Computed values

1. monoclinic Cd3Zn5S8 [Pm]: LDA crystallographic density Dx 4.648 g/cm3, mean nearest-neighbour (NN) spacing 2.331 Å, cell parameter a 6.750 Å, lattice parameter b 3.848 Å, unit cell dimension c 12.66 Å, lattice angle β of the conventional cell 90.12 degrees
2. tetragonal Ti3WCu4 [I4mm]: PBE crystallographic density Dx 8.447 g/cm3, mean nearest-neighbour (NN) spacing 2.597 Å, cell parameter a 4.431 Å, unit cell dimension c 11.65 Å, mean nearest-neighbour (NN) distance of titanium for a coordination number of 14 2.859 Å, mean nearest-neighbour (NN) distance of tungsten for a coordination number of 14 2.854 Å
3. Hf2Ge3SiN8 [R-3m]: PBEsol crystallographic density Dx 7.887 g/cm3, mean nearest-neighbour (NN) spacing 1.975 Å, cell parameter a 5.996 Å, unit cell dimension c 14.50 Å, mean nearest-neighbour (NN) distance of germanium for a coordination number of 4 2.018 Å, mean nearest-neighbour (NN) distance of hafnium for a coordination number of 4 2.029 Å
4. trigonal Ca3LaSn2 [P-3m1]: PBE crystallographic density Dx 4.410 g/cm3, mean nearest-neighbour (NN) spacing 3.292 Å, cell parameter a 5.443 Å, unit cell dimension c 7.287 Å, mean nearest-neighbour (NN) distance of lanthanum for a coordination number of 11 3.644 Å, mean nearest-neighbour (NN) distance of calcium for a coordination number of 11 3.535 Å
5. orthorhombic Mg2Cd2SSeTe2 [Pmm2]: PBEsol crystallographic density Dx 4.533 g/cm3, mean nearest-neighbour (NN) spacing 2.600 Å, cell parameter a 4.389 Å, lattice parameter b 8.767 Å, unit cell dimension c 6.090 Å, mean nearest-neighbour (NN) distance of cadmium for a coordination number of 4 2.700 Å
6. cubic Si4Ge3C [P-43m]: PBE crystallographic density Dx 3.821 g/cm3, mean nearest-neighbour (NN) spacing 2.169 Å, cell parameter a 5.298 Å, mean nearest-neighbour (NN) distance of carbon for a coordination number of 4 2.035 Å, mean nearest-neighbour (NN) distance of germanium for a coordination number of 4 2.393 Å
7. monoclinic IrPtCo2Ni4Si8 [Cm]: PBEsol crystallographic density Dx 8.032 g/cm3, mean nearest-neighbour (NN) spacing 2.293 Å, cell parameter a 10.39 Å, lattice parameter b 6.604 Å, unit cell dimension c 7.795 Å, lattice angle β of the conventional cell 131.8 degrees
8. cubic GeC7 [P-43m]: LDA crystallographic density Dx 4.674 g/cm3, mean nearest-neighbour (NN) spacing 1.634 Å, cell parameter a 3.818 Å, mean nearest-neighbour (NN) distance of carbon for a coordination number of 4 1.637 Å, mean nearest-neighbour (NN) distance of germanium for a coordination number of 4 1.804 Å